Simulation summary

PBEsol ΔSCF on r2SCAN+rVV10 geometries gives an F atom (bonded to Hf of the surface; accepting 2 H bonds from O) of reacted HF (split into F (on Hf) and H (on O)) on hydroxylated monoclinic ($\bar{1}$11) HfO$_{2}$ with surface densities of 2.3 × 10¹⁴ cm⁻² terminal OH, 2.3 × 10¹⁴ cm⁻² bridging OH and 2.3 × 10¹⁴ cm⁻² H$_{2}$O (surface coverage 0.76 nm⁻²) (remark: not checked against measurements; other products may be lower) a core-level F 1s binding-energy shift (relative to F bonded to H in gaseous HF) of -4.85 eV.